compound  space group  system  method  remark  result
La8ZnBi5  I-4  -  r2SCAN+rVV10  -  G-modulus 22.8 GPa; modulus of elasticity 58.6 GPa; Poisson's ratio 0.29; crystal density 7.91 g/cm^3; incompressibility K 45.3 GPa; universal anisotropy factor AU 0.30
SrLa₂BeO₅  Pna2₁  -  DFT-r2SCAN  -  volume 13 A^3/atom
CaCoSi₃  Cmmm  -  DFT-r2SCAN  -  Ca 3d projected DOS at the Fermi level (states/eV per Ca atom) 0.30; Co 3d projected DOS at the Fermi level (states/eV per Co atom) 1.10; Si 3p projected DOS at the Fermi level (states/eV per Si atom) 0.29
PmTb₃S₆  P2₁/m  -  DFT-r2SCAN  -  me* 0.75 m₀
Mg₂TcGa₃  R-3m  -  DFT-r2SCAN  -  mean Mg Bader volume 6.5 Å3; mean Tc Bader volume 25.3 Å3; mean Ga Bader volume 20.7 Å3
Ir₂HfSn  P6₃/mmc  -  DFT-r2SCAN  -  absorption cross section per particle volume (C_abs/V) for a small sphere immersed in water, 400 to 700 nm 10 μm²/μm³; absorption cross section per particle volume (C_abs/V) for a small sphere immersed in water, 700 to 1350 nm 7.3 μm²/μm³
KBe₂F₅  C2  -  DFT-r2SCAN  -  mean K Bader volume 20.3 Å3; mean Be Bader volume 1.3 Å3; mean F Bader volume 16.1 Å3
Cs3CePm3S8  R-3m  -  r2SCAN+rVV10  -  energy offset between the first and second valence bands 0.00 eV
In₃Se₄  R-3m  -  r2SCAN+rVV10  -  mean atoms-in-molecules (AIM) charge on In 1.09 e; mean atoms-in-molecules (AIM) charge on Se -0.82 e
SrFeF₆  P-1  -  r2SCAN+U  -  spin splitting between the valence band edges 0.94 eV; E_CBM(opposite spin) − E_CBM 1.83 eV
Sc₃Ir  Pnma  -  DFT-r2SCAN  -  elastic tensor component C11 114 GPa; elastic tensor component C12 62.3 GPa; elastic tensor component C13 73.5 GPa; elastic tensor component C22 114 GPa; elastic tensor component C23 69.7 GPa; elastic tensor component C33 133 GPa
Zr₂IrPt  Amm2  -  DFT-r2SCAN  -  elastic tensor component C11 270 GPa; elastic tensor component C12 174 GPa; elastic tensor component C13 167 GPa; elastic tensor component C22 184 GPa; elastic tensor component C23 139 GPa; elastic tensor component C33 280 GPa
La₂PdCu₃Ge₄  P-4m2  -  DFT-r2SCAN  -  average interband ε₂ between 800 and 2500 nm 32
Pd7SnP2Te2  I4/mmm  119Sn Mössbauer spectrum  DFT-r2SCAN  -  δIS (Sn, rel. to CaSnO₃ or SnO₂) 1.67 mm/s; quadrupolar splitting for Sn -0.43 mm/s; EFG Vzz (Sn) 5.19 ×10²¹ V/m²; ηQ(Sn) 0.00
KNaTcBr6  P-31c  -  r2SCAN+rVV10  -  energy above the hull (EAH) 44 meV per atom; cohesion energy 3.10 eV per atom; crystal density 3.65 g/cm^3
Hf₃TaC₂As₂  P3m1  -  DFT-r2SCAN  -  mean atoms-in-molecules (AIM) charge on Hf 1.83 e; mean atoms-in-molecules (AIM) charge on Ta 1.64 e; mean atoms-in-molecules (AIM) charge on C -2.17 e; mean atoms-in-molecules (AIM) charge on As -1.40 e
Y₂Ni₂Se  R-3m  -  DFT-r2SCAN  -  mean atoms-in-molecules (AIM) charge on Y 1.75 e; mean atoms-in-molecules (AIM) charge on Ni -1.01 e; mean atoms-in-molecules (AIM) charge on Se -1.49 e
La2Pd2Al3  C2/m  -  DFT-r2SCAN  -  volume 22 A^3/atom
Zr₂Ta₂C₃  C2/m  -  DFT-r2SCAN  -  compression modulus 220 GPa
MnFe₃Sn₂(PO₄)₆  R3  -  r2SCAN+U  -  compression modulus 136 GPa
BaSrMgF₆  P-31c  -  DFT-r2SCAN  -  volume 18 A^3/atom
LiYbBi  Pnma  -  DFT-HSE06  -  computed Eg^dir 0.40 eV; computed SOC-corrected band gap 0.00 eV
EuMn2GeN  Cmcm  -  DFT-r2SCAN  -  Eu 5d projected DOS at the Fermi level (states/eV per Eu atom) 0.10; Eu 4f projected DOS at the Fermi level (states/eV per Eu atom) 1.76; Mn 3d projected DOS at the Fermi level (states/eV per Mn atom) 0.28; Ge 4s projected DOS at the Fermi level (states/eV per Ge atom) 0.021; Ge 4p projected DOS at the Fermi level (states/eV per Ge atom) 0.19; N 2p projected DOS at the Fermi level (states/eV per N atom) 0.12
Sn₂MoO₆  P321  -  r2SCAN+U shifted to the HSE06 gap  -  computed offset of the absorption onset above the band gap 0.34 eV; direct optical absorption onset E_onset at 10 μm⁻¹ 3.43 eV; absorption coefficient at 589 nm from direct transitions 1.7 per μm; ideal PCE at 0.5 μm absorber thickness (direct transitions only) 15.4 %
Mg₂NiSn₂  I4₁/amd  -  DFT-r2SCAN  -  resistivity–mean free path product along the worst axis 23.1 ×10⁻¹⁶ Ω m²
Sr2RhPtZn6  Fm-3m  -  DFT-r2SCAN  -  Zn NQR frequency ν_NQR (highest line) 12.2 MHz
Nb₄InB₂P  P-6m2  -  DFT-r2SCAN  -  real part of the dielectric function at 633 nm 8.5; imaginary dielectric function ε2(633 nm) 19
C₁₄H₁₄N₈S₄  P2₁/c  -  r2SCAN+rVV10  -  nearest-neighbour H–N distance 1.02 Å; nearest-neighbour C–H distance 1.08 Å; nearest-neighbour C–N distance 1.31 Å; shortest C–C bond length 1.38 Å; nearest-neighbour C–S distance 1.68 Å
SrIn2Cl4  C2/m  -  r2SCAN with spin–orbit coupling  -  r2SCAN+SOC band gap 2.86 eV
Y₃RuZn  Fmmm  -  DFT-r2SCAN  -  compression modulus 62 GPa
LaGa₃Ge  Cmcm  -  DFT-r2SCAN  elastically unstable  elastic tensor component C44 -30.5 GPa; elastic tensor component C55 -0.3 GPa; elastic tensor component C66 11.2 GPa
Rb₂SrAs₂O₆  C2/m  -  DFT-r2SCAN  -  hole effective mass at 4° from the c axis 0.83 m₀; effective hole mass parallel to b 2.0 m₀; hole eff. mass (4° from bc-plane normal) 4.8 m₀